Simulation summary

formula, system, theory, mean bond length ⟨r⟩ of the stretching bonds [Å]
α-cristobalite SiO2(101) with 4.9 single silanols per nm², "band of the O-H stretch of weakly hydrogen-bonded OH bonded to Si (the lower in wavenumber of 2 such; 2 modes per cell) at the reacting site before the step O-H* + HfI4 → O-HfI3* + HI, 1.6 nm² cell", HSE06-D3(BJ), 0.964